We ran r²SCAN+U on MgV(CO3)2 in R-3 and found that its volume is 9.6 Å³/atom. When orthorhombic Sc-Ni-Ru-Zn compound ScNiRuZn in Pmmm is calculated with r2SCAN, the absorption of a small sphere in water (400 to 700 nm) is 14 μm²/μm³ and the absorption of a small sphere in water (700 to 1350 nm) is 4.5 μm²/μm³. When orthorhombic PtRh$_2$Te$_2$ (platinum rhodium telluride) in Ibam is calculated with r2SCAN, the states at Fermi level with spin-orbit coupling is 0.32 per eV per atom. When Pd4AuZn5 in P4/mmm is calculated with r2SCAN, the elastic constant (C11) is 215 GPa, the elastic constant (C12) is 113 GPa, the elastic constant (C13) is 142 GPa, the elastic constant (C33) is 169 GPa, the elastic constant (C44) is 72.0 GPa and the elastic constant (C66) is 52.9 GPa. We ran r2SCAN on W2Rh5Pt5 in C2/m and found that its nearest neighbours (W–Rh) is 2.63 Å, its nearest neighbours (Rh–Pt) is 2.65 Å and its nearest neighbours (Pt–Pt) is 2.70 Å. We ran r2SCAN on orthorhombic Co-Pd-Cu compound CoPd$_5$Cu$_6$ in Immm and found that its states at the Fermi level is 0.28 per eV per atom. When triclinic BaBi$_3$Sb (barium bismuth antimonide) in P-1 is calculated with r²SCAN+rVV10, the formation energy is -0.42 eV/atom. When orthorhombic Y-Co-Zn compound YCo$_2$Zn$_3$ in Imma is calculated with r2SCAN, the elastic constant (C11) is 181 GPa, the elastic constant (C12) is 74.8 GPa, the elastic constant (C13) is 76.9 GPa, the elastic constant (C22) is 176 GPa, the elastic constant (C23) is 68.9 GPa and the elastic constant (C33) is 175 GPa. We ran r2SCAN on tetragonal Ru-Ga-Sn compound Ru$_2$GaSn in P4/mmm and found that its volume is 15.0 Å³/atom. When tetragonal Sr-Pd-Pt-Ga compound Sr$_2$PdPt$_3$Ga$_4$ in P-4m2 is calculated with r2SCAN (remark: metallic, and in good metals electrons carry most of the heat), the bulk over shear modulus is 5.28, the longitudinal sound speed is 3.66 km/s, the transverse sound speed is 1.42 km/s, the mean sound speed is 1.61 km/s, the Debye temperature is 177 K and the minimum lattice thermal conductivity is 0.49 W/(m K). When rhombohedral Ba-La-Al compound Ba$_3$LaAl$_8$ in R3m is calculated with r2SCAN, the reflectance (450 nm) is 59 %, the reflectance (550 nm) is 57 %, the reflectance (633 nm) is 60 % and the reflectance (650 nm) is 61 %. We ran r2SCAN on monoclinic Pd-Pt-Ga compound Pd$_2$Pt$_3$Ga$_2$ in C2/m and found that its quadrupole coupling size (Ga) is 20.4 MHz and its highest NQR line (Ga) is 10.6 MHz.